| formula | space group | system | functional | electron work function [eV] |
|---|---|---|---|---|
| VPd3 | Pm-3m | (111) surface, 4.4-Å-thick slab | BEEF-vdW | 5.1 |
| Ca2Pt2In | C2/c | (010) surface, 5.6 Å film | HSE | 3.3 |